Calculated properties

[GGA-PBEsol] ordered Mg0.5Zn0.5VO3 (space group Amm2), spiral order, spins rotating in 120° steps: calculated band-gap energy = 0.9 eV
[HSE] In4CuAg (space group C2/m): calculated band-gap energy = 0.0 eV
[SG4] ilmenite-type ZnSiO3 (space group R-3), biaxial ε_∥ = +2%, (10-10) plane: calculated band-gap energy = 3.5 eV
[HSE06+D3] TeSO4 (space group C2/c): calculated band-gap energy = 3.9 eV